{"formula": "La,Al-codoped polar orthorhombic (Pca2_1) HfO2 with La on 3.12% and Al on 3.12% of the cation sites and compensating vacancies on 1.56% of the O sites", "case": "zero stress, single Hf30LaAlO63 SQS cell, homogeneous polarization switching with polar and spacer layers interchanged", "xc": "HSE06 on r2SCAN+rVV10 geometries", "remark": "not checked against measurements; may be too low, as this method's own top may lie elsewhere; another path to the same state is lower", "transition-state energy for polarization switching, relative to the initial polar state [meV per formula unit]": 39.2}
{"formula": "the reaction Mo(CH2CHCCH2)* → Mo* + CH2CHCCH2* on Mo(110)", "xc": "harmonic transition-state theory on r2SCAN+rVV10//rev-vdW-DF2", "remark": "the same calculation in rev-vdW-DF2 missed its lab check on barriers", "log10 of the reverse rate constant in s⁻¹ at 300 °C, per site at unit coverages": 6.7}
{"formula": "regular Al-O bond near the interface of Al2O3 on Al0.25Ga0.75N(0001)", "case": "1.6 Å into the amorphous Al2O3 from interface 1, the Ga face, (0001), of Al0.25Ga0.75N against Al2O3, total charge 0, reaction: Al-O + H2 → Al-H + H-O", "xc": "r2SCAN + harmonic transition-state theory", "remark": "one path at one site in one model; only H's modes are counted, with one too many at the saddle; no tunnelling; not checked against measurements", "kH/kD for the forward reaction at 125 °C": 1.4, "kH/kD for the forward reaction at 400 °C": 1.4}
{"formula": "cubic CoAl", "sg": "No. 221", "case": "Cl trapped at a vacancy of Co, Cl coordinated by 8 Al and 5 Co", "xc": "r2SCAN meta-GGA", "remark": "run without spin, though r2SCAN would give the crystal moments", "shortest chlorine-aluminum distance [Å]": 2.38, "shortest chlorine-cobalt distance [Å]": 2.41, "off-center displacement of Cl from the vacancy at the nearest ideal Co site [Å]": 0.42}
{"formula": "intralayer W_i in freestanding 1L-WS2 (2H, biaxial strain ε = +2%)", "xc": "rev-vdW-DF2", "preferred charge state when the Fermi level lies at the middle of the band gap [e]": 0.00}
{"formula": "Si", "case": "Co_Si defect, charge -2, spin 3/2, about Td symmetry, nucleus: Co with 4 Si at 2.31 Å, part of the defect and with the most spin", "xc": "DD-PBE0 on HSE06 geometries", "remark": "not checked against measurements; sensitive to the k-mesh", "⁵⁹Co nuclear quadrupole coupling constant [MHz]": 0.00}
{"formula": "the reaction SiHF2* → SiHF* + F* on Ir(111)", "xc": "RPBE//rev-vdW-DF2", "remark": "not checked against measurements", "reaction energy for separately adsorbed reactants and products [eV]": 1.11}
{"formula": "single Ru adatom on diamond(111), with one H on each top C atom", "xc": "r2SCAN+rVV10", "nearest-neighbor H distance at the saddle point of the minimum-barrier hop [Å]": 1.58, "hTS of the easiest hop (zero at the clean surface's outermost atom) [Å]": 0.66, "q_Bader at the saddle point of the easiest hop [e]": 0.43, "magnitude of the adatom's Hirshfeld magnetic moment (spin only) at the easiest hop's transition state [Bohr magnetons]": 0.00}
{"formula": "InP:Ge (F-43m, N_Ge = 7.3×10²⁰ cm⁻³, 3.7% of P sites)", "case": "ordered neutral dopants, r2SCAN+rVV10 lattice parameters of the pristine host, spin-orbit coupling neglected", "xc": "TASK on r2SCAN geometries", "remark": "the same calculation in HSE06 missed its lab check; the mass is rough, as the band is strongly mixed", "optical effective mass of the valence-band holes [m_e]": 0.517, "unscreened plasma frequency [eV]": 1.39}
{"formula": "one Mn atom on free-standing monolayer h-BN with a four-atom hole (one N and its three neighbours)", "xc": "RPBE on r2SCAN+rVV10 geometries", "remark": "the same calculation in r2SCAN+rVV10 missed its lab check", "maximum binding energy over all sites, relative to the free atom (positive = bound) [eV]": 6.15, "energy at the most stable site relative to an adatom on the pristine sheet [eV]": -6.22}
{"formula": "one N atom replacing one O atom in amorphous In-Ga oxide (In:Ga atomic ratio 2:1)", "case": "original O-site coordination: 1 Ga + 2 In at 1.83, 2.03 and 2.11 Å, respectively", "xc": "HISS", "remark": "a learned potential made the glass; not checked against measurements, and a related check on crystals missed; one site in one model", "V_O filling energy per ½N2 (charge 0 vacant, -1 occupied, εF at the CBM, negative if energy is released) [eV]": 0.28, "V_O filling energy per ½N2 (charge +2 vacant, -1 occupied, εF at the CBM, negative if energy is released) [eV]": 0.13}
{"formula": "gaseous GaH3(py)", "case": "name: trihydrido(pyridine)gallium", "xc": "ωB97X-D3(BJ)", "Ga–H distance (center to ligand) [Å]": 1.584, "Ga–N distance [Å]": 2.118, "smallest hydrogen–gallium–hydrogen angle [degrees]": 117, "widest H–Ga–H angle [degrees]": 118, "smallest H–Ga–N bond angle [degrees]": 98, "largest H–Ga–N bond angle [degrees]": 100}
{"formula": "amorphous TiO2 with 4.1 OH per nm²", "case": "reaction O-H* + SiMe3(NMe2) → O-SiMe3* + HNMe2 (SiMe3(NMe2) = (dimethylamino)trimethylsilane), 1.46 nm² cell, gas at 10 Pa", "xc": "transition-state theory on optB88-vdW//r2SCAN+rVV10", "remark": "r2SCAN+rVV10 missed its lab check on sticking probabilities; one patch of a glass that a learned potential made", "log10(net TOF / s⁻¹) at 150 °C, without competing reactions": 4.4, "log10(net TOF / s⁻¹) at 250 °C, without competing reactions": 4.3, "log10(net TOF / s⁻¹) at 350 °C, without competing reactions": 4.1, "log10(net TOF / s⁻¹) at 450 °C, without competing reactions": 3.6}
{"formula": "amorphous Al2O3 film surface with an areal OH density of 7.2/nm²", "case": "reaction O-H* + AlMe3 → O-AlMe2* + CH4 (AlMe3 = trimethylaluminium) at a full inhibitor layer of aniline (bound by aniline + OH* → C6H6N* + H2O; 4.5 per nm²), less one molecule per cell,, surface cell area 1.11 nm²", "xc": "r2SCAN+rVV10", "remark": "one patch of a glass that a learned potential made; the slab has a lower form", "reacting H···C separation at the transition state [Å]": 1.26, "reacting Al···O separation at the transition state [Å]": 3.06, "reacting O···H separation at the transition state [Å]": 1.41, "reacting Al···C separation at the transition state [Å]": 2.12}
{"formula": "initially bare Al(100), after adsorbing 12.6 H per nm²", "case": "1.27 nm² cell", "xc": "r2SCAN+rVV10", "Q_Bader (mean) of added H bound to 2 Al [e]": -0.85, "average H-Al distance for added H with 2 bonded Al neighbors [Å]": 1.748}
{"formula": "breakup of surface-bound CH3CC into adsorbed CH3C and a C adatom on the aluminum-terminated (110) face of gamma-phase TiAl", "xc": "RPBE//rev-vdW-DF2", "remark": "not checked against measurements", "reaction energy for separately adsorbed reactants and products [eV]": 0.20}
{"formula": "isolated neutral Br–Ru diatomic system", "case": "energies in the center-of-mass system, classical scattering by the repulsive branch of the lowest state identified", "xc": "scalar-relativistic r2SCAN", "remark": "not checked against measurements", "elastic momentum-transfer cross section Qm at 100 eV [Å²]": 4.55, "elastic momentum-transfer cross section Qm at 300 eV [Å²]": 2.95, "elastic momentum-transfer cross section Qm at 1000 eV [Å²]": 1.61, "elastic momentum-transfer cross section Qm at 3000 eV [Å²]": 0.843}
{"formula": "cubic KB6", "sg": "No. 221", "case": "DFT-r2SCAN optimised crystal structure", "xc": "LAK", "G/A (ballistic) across (001) [×10¹⁵ S/m²]": 0.408, "G/A (ballistic) across (110) [×10¹⁵ S/m²]": 0.431, "G/A (ballistic) across (111) [×10¹⁵ S/m²]": 0.420}
{"formula": "unsupported 12-cation-layer (011) slab cleaved from ferroelectric o-Hf0.5Zr0.5O2 (Pca21)", "case": "polar axis along c, alternating Hf and Zr planes, 1 OH⁻ adsorbed on the positive surface and 1 H⁺ on the negative surface per 37 Å² cell", "xc": "r2SCAN+rVV10", "remark": "not checked against measurements", "effective coordination number in cation layer 1, counted from the positively polarized surface": 5.6, "effective coordination number in cation layer 2, counted from the positively polarized surface": 6.5, "effective coordination number in cation layer 3, counted from the positively polarized surface": 6.8, "effective coordination number in cation layer 4, counted from the positively polarized surface": 6.7, "effective coordination number in cation layer 5, counted from the positively polarized surface": 6.8, "effective coordination number in cation layer 6, counted from the positively polarized surface": 6.8}
{"formula": "amorphous In-Ga-Zn oxide (In:Ga:Zn = 10:1:1)", "case": "metal atom (of those within 4 Å) whose 1s level changes most at interstitial H (charge +1)", "xc": "r2SCAN ΔSCF", "remark": "not checked against measurements; a learned potential made the glass; some sites aren't minima in HSE06; some sites include a lasting rearrangement of the glass", "In 3d binding energy shift scatter (1σ, 10 sites where the selected atom is In) [eV]": 0.26}
{"formula": "β-Si3N4", "sg": "P63/m", "case": "Si on N's site, charge -1, on the N site with 3 Si at 1.73 to 1.74 Å", "xc": "r2SCAN meta-GGA", "Bader charge of one Si atom 0.5 Å from the defect center [e]": 0.96, "2-atom average of the Si net atomic charge (Bader) at 1.9 Å from the defect center [e]": 1.77, "Bader charge of one Si atom 2.0 Å from the defect center [e]": 1.76, "4-atom average of the N net atomic charge (Bader) at 2.9 Å from the defect center [e]": -2.30, "Bader charge of one Si atom 3.0 Å from the defect center [e]": 3.06, "2-atom average of the N net atomic charge (Bader) at 3.0 Å from the defect center [e]": -2.32}
{"formula": "monoclinic (P21/c) ZrO2 with Lu on 12.5% of the cation sites and Nb on 12.5% of the cation sites", "case": "stress-free, one quasi-random Zr24Lu4Nb4O64 cell", "xc": "r2SCAN+rVV10", "remark": "not checked against measurements", "E − E_Pca2_1 [meV per formula unit]": -22.9}
{"formula": "B19 AuCd", "case": "(010) surface orientation, [100] transport direction, no grain boundaries, purely diffuse surface scattering", "xc": "r2SCAN + a Boltzmann size-effect model", "remark": "not checked against measurements; its bulk resistivity comes from a calculation that missed its lab check", "line resistivity at 295 K (5 nm CD, aspect ratio 1) [micro-ohm cm]": 26.0, "line resistivity at 295 K (10 nm CD, aspect ratio 1) [micro-ohm cm]": 16.1, "line resistivity at 295 K (20 nm CD, aspect ratio 1) [micro-ohm cm]": 11.2}
{"formula": "Co(TMEDA)Cl2 + BH3 → CoH(TMEDA)Cl + BH2Cl (ligand exchange, gas phase)", "case": "tmeda: tetramethylethylenediamine", "xc": "PW6B95-D3(BJ)//ωB97X-D3(BJ)", "remark": "not checked against measurements", "ΔH of reaction at 298 K [kJ mol⁻¹]": 83.0}